LiRb2AsO4 [Cmc21]
functional: HSE
theoretical E$_g$: 5.7 eV